DFT results

## Al4AuSc5 (P4/mmm), neutral vacancy on the Sc sublattice (site 2 of 3), 40-atom cell, from the pure elements
r2SCAN results
E_f: 1.2 eV

## Sc5Si2Bi (Fmmm), neutral Sc-on-Bi antisite, 32-atom cell, from the pure elements
MS-PBEl results
remark: doubtful: it includes the strain energy of another functional's geometry
E_f: 3.4 eV